Computed values

According to RPBE ΔSCF on r2SCAN+rVV10 geometries, a surface Ir atom (bonded to 9 Ir, and to O of the adsorbate; 0.1 Å above the adsorbate-free surface's top heavy atom; one of 3 alike) beside intact adsorbed Ti(OiPr)4 on bare Ir(111) surface (coverage 0.63 per nm²) (remark: its lab check passed, but had no case like this) has an Ir 4f7/2 BE (vs. EF, one-point calibration to experiment) of 60.62 eV and an Ir 4f7/2 core-level shift with respect to the substrate line of -0.18 eV.